First-principles data

When an O atom (neighbours Zn at 1.90 Å (which has 4 O), In at 2.02 Å (4 O), In at 2.18 Å (6 O); 2.43 Å from the defect) at interstitial H (charge 0; as H on metal; nearest metals Zn at 1.8 Å, In at 2.4 Å, Zn at 2.6 Å, In at 2.7 Å and Zn at 2.8 Å) in amorphous InGaZnO4 with a low mass density of 5.24 g cm⁻³ is calculated with HSE06 on r2SCAN geometries (remark: a learned potential made the glass; the structure isn't a minimum in HSE06; this form is never the stable one in HSE06), the l = 0 component of the spin population in the atom's PAW augmentation sphere is 0.003 electrons and the l = 1 projected spin population in the atom's PAW augmentation sphere is 0.154 electrons.